Experimentally, V (bcc, Im-3m) has a mean surface energy of 2.5 J/m². We ran r²SCAN on bcc V (110) (12.7 Å slab) (remark: doubtful: it includes the strain energy of another functional's geometry) and found that its surface energy is 2.6 J m⁻².
We ran GGA-PBEsol on Al5InN6 (010) (C2/m) (13.3 Å slab) and found that its surface energy is 3.4 J m⁻².